When Mo2O2(PO4)(P2O7) [No. 14] is calculated with r2SCAN+U, the volume per atom is 15.7 Å³ per atom.
We ran r2SCAN+rVV10 shifted to the HSE06 gap on K3ReCl7 [No. 8] and found that its n (λ = 589 nm, E at 15° to c) is 1.79, its refractive index at 589 nm in a direction 32° from the a axis is 1.80 and its refractive index for 589 nm light polarised parallel to the b-axis is 1.82.
We ran r²SCAN on Zr5Al3N [P63/mcm] and found that its absorption cross section per unit volume of a small sphere in water from 400 to 700 nm is 16 μm²/μm³ and its absorption cross section per unit volume of a small sphere in water from 700 to 1350 nm is 4.7 μm²/μm³.
When ordered TiSe1.5S0.5 [No. 164] is calculated with r2SCAN+rVV10, the shear modulus μ is 25.5 GPa, the tensile modulus is 62.2 GPa, the lateral contraction ratio ν is 0.22, the density is 4.72 g/cm3, the K is 30.9 GPa and the universal elastic anisotropy index is 2.9.
We ran r²SCAN on RaCaOsO6 [No. 149] and found that its convex hull distance ΔE_hull is 20 meV per atom, its cohesive energy E_c is 5.22 eV/atom, its density is 5.94 g/cm3 and its formation energy with SOC is -2.026 eV/atom.
When BaCa2VF8 [No. 10] is calculated with r2SCAN+U, the main component V_zz of the EFG tensor at Ba is 2.26 ×10²¹ V/m², the Ba-site field-gradient asymmetry parameter is 0.43, the Ba NQCC (absolute value) is 12.9 MHz, the highest pure quadrupole resonance frequency of barium is 6.64 MHz, the main component V_zz of the EFG tensor at Ca is 2.50 ×10²¹ V/m² and the Ca-site field-gradient asymmetry parameter is 0.42.
We ran r2SCAN+rVV10 on Ba3AlS4Cl [No. 62] and found that its main component V_zz of the EFG tensor at Al is -0.98 ×10²¹ V/m², its Al-site field-gradient asymmetry parameter is 0.32, its Al NQCC (absolute value) is 3.48 MHz, its highest pure quadrupole resonance frequency of aluminum is 1.02 MHz, its main component V_zz of the EFG tensor at Cl is 2.22 ×10²¹ V/m² and its Cl-site field-gradient asymmetry parameter is 0.91.
When ScMg3Co8 [No. 156] is calculated with r²SCAN, the average QTAIM atomic volume of Sc is 10.7 Å3, the average QTAIM atomic volume of Mg is 5.6 Å3 and the average QTAIM atomic volume of Co is 16.6 Å3.
When Na3BaAs2 [Immm] is calculated with r2SCAN+rVV10, the average QTAIM atomic volume of Na is 10.9 Å3, the average QTAIM atomic volume of Ba is 30.4 Å3 and the average QTAIM atomic volume of As is 49.2 Å3.
When CsFeInH6 [No. 149] is calculated with r²SCAN, the H NQCC (absolute value) is 0.072 MHz and the highest pure quadrupole resonance frequency of hydrogen is 0.061 MHz.
We ran r²SCAN on SrAg4In2Al [No. 166] and found that its average Bader charge of Sr is 1.40 e, its average Bader charge of Ag is -0.68 e, its average Bader charge of In is 0.11 e and its average Bader charge of Al is 1.09 e.
When Cs2K3AuP2 [No. 194] is calculated with r2SCAN+rVV10, the electron effective mass is 0.39 m_e.